First-principles data

Calculations on Mg_{Ag} (4-fold site) in Sr2Ag3InBi4 [C222] (1 in 9) with r2SCAN yield a density of states within about 0.4 eV of the Fermi level of 0.256 states/eV per atom.
Calculations on BiIn2Sb3Te9 [P1] with r2SCAN-L yield a density of states within about 0.4 eV of the Fermi level of 0.234 states/eV per atom.
With r2SCAN, we obtain for a neutral N vacancy (site 2 of 5) in Ga5AlN5As [Cm] (36-atom cell) a density of states within about 0.4 eV of the Fermi level of 0.099 states/eV per atom.
With HSE06, we obtain for Pt3Ni2CuAl6 [P2/m] a density of states within about 0.4 eV of the Fermi level of 0.247 states/eV per atom.
With LDA, we obtain for ordered Ir3Sn0.5Ge0.5 [I-42m] a density of states within about 0.4 eV of the Fermi level of 0.656 states/eV per atom.
Calculations on Ag_{Mg} in MgNi4Sb [F-43m] (1 in 4) with LDA yield a density of states within about 0.4 eV of the Fermi level of 1.028 states/eV per atom.
Calculations on a neutral In-on-Co antisite in Co4InSe8 [F-43m] (26-atom cell) with HSE06 yield a density of states within about 0.4 eV of the Fermi level of 0.318 states/eV per atom.
Calculations on neutral Zr_{Pd} (site 1 of 5) in ordered Zr0.25Ti0.75Pd3 [P4/mmm] (32-atom cell) with r2SCAN yield a density of states within about 0.4 eV of the Fermi level of 0.435 states/eV per atom.
Calculations on δ-AuSn [P63/mmc] with r2SCAN+SOC yield a density of states within about 0.4 eV of the Fermi level of 0.309 states/eV per atom.
With TPSS, we obtain for TaNbCN [P3m1] a density of states within about 0.4 eV of the Fermi level of 0.509 states/eV per atom.
With PBEsol, we obtain for neutral Mg_{Eu} in EuMg2Sb2 [P-3m1] (30-atom cell) (remark: doubtful) a density of states within about 0.4 eV of the Fermi level of 1.265 states/eV per atom.
Calculations on neutral W_{Al} in V3W2Al [P4/mmm] (24-atom cell) with r2SCAN yield a density of states within about 0.4 eV of the Fermi level of 0.780 states/eV per atom.